Calculated properties

crystal, space group, system, functional, remark, top zone-centre optical mode [cm⁻¹]
hexagonal Sc4InGeC2, P-6m2, -, SevenNet-l3i5 (machine-learned potential), without LO-TO splitting, 533
orthorhombic Sn3Pb2Si3, Amm2, pressure: 1 GPa, r²SCAN, without LO-TO splitting, 396
MnPbAl2, I4/mmm, on the lattice of MnGaAl2, PET-OMat-S (machine-learned potential), without LO-TO splitting, 400
cubic YbPdAu4, F-43m, -, r²SCAN, without LO-TO splitting, 233
tetragonal SrRuRhAs2, I-4m2, -, GGA-PBEsol, without LO-TO splitting, 273
Ti2CuAg3, P-6m2, +0.75% biaxial strain in the (11-20) plane, EAM (force field), without LO-TO splitting, 283
cubic CaSiF6, Fm-3m, -, GGA-PBEsol, without LO-TO splitting, 710
monoclinic GaTaSe4, P2/c, -, HSE, without LO-TO splitting, 281